DFT-LDA gives neutral antisite Zn on the Cd sublattice (Zn_Cd) (site 2 of 4) in BeCd4Zn3Te8 (Pm) (32-atom cell, from the pure elements) an energy of formation of -0.12 eV.
As measured, bulk GaSb (zinc blende, F-43m) has a band gap of 0.73 eV (300 K, direct). rev-vdW-DF2 predicts that a (110)-oriented GaSb surface (13.2 Å film) has a calculated band-gap energy of 0.33 eV.